{"formula": "BiTaO4(010) (Pnna)/BN(110) (F-43m) junction", "xc": "r²SCAN+rVV10", "work of separation [J/m²]": 0.33, "shortest distance across [Å]": 2.97, "interface dipole [eV]": -0.38}
{"formula": "Im-3m K(110) on P-3m1 Ge2As2Te5(0001)", "xc": "r²SCAN+rVV10", "remark": "this method failed a lab check: work of separation", "work of separation [J/m²]": 0.71}
{"formula": "Cu(111)–KTaO3(110) interface", "xc": "r²SCAN+rVV10", "remark": "this method failed a lab check: a work of adhesion's change between two substrates", "work of separation [J/m²]": 0.83, "work of adhesion (at most twice the metal's surface energy) [J/m²]": 0.83, "contact angle [degrees]": 123}
{"formula": "Zn2SnO4(001) (Imma) [spinel (100)]/SrS(100) (Fm-3m) junction", "xc": "r²SCAN+rVV10", "work of separation [J/m²]": 1.40, "shortest distance across [Å]": 2.27, "interface dipole [eV]": 0.58}